DFT results

Co2(TeO3)Cl2 in P2_1/m was studied in r2SCAN+U+rVV10 shifted to the HSE06 gap, where its refractive index at 589 nm (at 8° from c) equals 1.99, its refractive index at 589 nm (along b) equals 2.02 and its refractive index at 589 nm (nearly perpendicular to the bc plane) equals 2.14. Within DFT-r2SCAN, V2Ni3Pt4 in C2/m is found to have a plasma frequency of 3.37 eV, a rms Fermi velocity of 2.65 ×10⁵ m/s, a resistivity times mean free path of 12.4 ×10⁻¹⁶ Ω m², a lowest plasma frequency of 2.76 eV, a highest plasma frequency of 3.71 eV and a resistivity times mean free path along best axis of 10.4 ×10⁻¹⁶ Ω m². Within DFT-r2SCAN, NiZn13 in C2/m is found to have a volume of 13.8 Å³ per atom. Within DFT-r2SCAN, PmCmV2O8 in I-4m2 is found to have a net moment without 4f moments of 7 μB per formula unit and a magnetisation without 4f moments of 0.48 T. Th2TiN4 in Cmce was studied in DFT-r2SCAN, where its quadrupole coupling size (Ti) equals 50.5 MHz and its highest NQR line (Ti) equals 10.8 MHz. C13H13CuKN2O3S in P-1 was studied in r2SCAN+rVV10, where its calculated least direct gap equals 1.63 eV. LaBi6O4(PO4)4 in P-1 was studied in r2SCAN shifted to the HSE06 gap, where its calculated onset above band gap equals 0.67 eV, its onset of direct absorption at 10 per μm equals 4.62 eV and its efficiency of an ideal solar cell 0.5 μm thick by direct absorption equals 14.3 %. Sc12Fe6Bi in Im-3 was studied in r2SCAN + spin-orbit coupling, where its spin magnetisation equals 0.22 T. Within DFT-HSE06, SrPbBi2TiNb2O12 in I4mm is found to have a calculated band gap of 2.38 eV. Within DFT-r2SCAN, Ni8N in Fm-3m is found to have a nearest neighbours (Ni–N) of 1.84 Å and a nearest neighbours (Ni–Ni) of 2.45 Å. HfTaCo in Ima2 was studied in DFT-r2SCAN, where its states at Fermi level with spin-orbit coupling equals 0.86 per eV per atom and its cohesive energy with spin-orbit coupling equals 6.21 eV/atom. Within r2SCAN+U, KTiF4 in Pnma is found to have a formation energy of -3.55 eV per atom.